Q: What does DFT (PBEsol) give for HfPtZnCu (I-4m2) (remark: without LO-TO splitting)?
A: The top optical phonon is 196 cm-1.

Task: estimate the r2SCAN meta-GGA result for MoWO6 (R3m) (at 6 GPa) (remark: without LO-TO splitting).
Answer: top optical phonon 1100 cm-1

Q: What does DFT (PBEsol) give for Zn3BeSe2STe (Cm) (remark: without LO-TO splitting)?
A: The top optical phonon is 480 cm-1.

Task: estimate the r2SCAN meta-GGA result for Ga4Sr3 (Immm) (remark: without LO-TO splitting).
Answer: top optical phonon 201 cm-1

Q: What does DFT (PBEsol) give for IrTiGe (P-6m2) (-0.75% uniaxial strain along [0001]) (remark: without LO-TO splitting)?
A: The top optical phonon is 265 cm-1.

Task: estimate the PBEsol+D3(BJ) result for AlAsSnSe (P3m1) (remark: doubtful: it relaxed to a cell whose proportions differ from the given one's by over 8%; without LO-TO splitting).
Answer: top optical phonon 363 cm-1

Task: estimate the DFT (PBEsol) result for Sn3Ba2O8 (C2/m) (+0.75% biaxial strain in the (001) plane) (remark: without LO-TO splitting).
Answer: top optical phonon 593 cm-1

Q: What does HSE06 hybrid DFT give for InSn2Au3 (P-6m2) (remark: without LO-TO splitting)?
A: The top optical phonon is 143 cm-1.